DFT results

Q: What does r2SCAN+rVV10 on rescaled rev-vdW-DF2 geometries give for a substitutional chlorine impurity on a host site 0.8 Å below the stepped (10-15) face of ruthenium (Cl does not stay on-site when relaxed) (remark: the same calculation in rev-vdW-DF2 missed its lab check on pure metals; metastable, as the impurity lies lower away from the site)?
A: The Cl-for-Ru substitutional energy with μ(Cl) = E(HCl, gas) − ½E(H2, gas) and μ(Ru) = E(solid Ru) per atom is 0.04 eV and the segregation energy relative to the equivalent site 3.9 Å below the surface (negative if this site is favored) is -4.42 eV.

Task: estimate the RPBE on rescaled rev-vdW-DF2 geometries result for one phosphorus atom incorporated on the nickel sublattice of NiAl at 4.2 Å below the Al/Ni-terminated (110) face (remark: the same calculation in rev-vdW-DF2 missed its lab check on pure metals).
Answer: substitution energy of P for Ni (P referenced to gas-phase PH3 minus 3/2 H2, Ni to ferromagnetic bulk Ni) 2.30 eV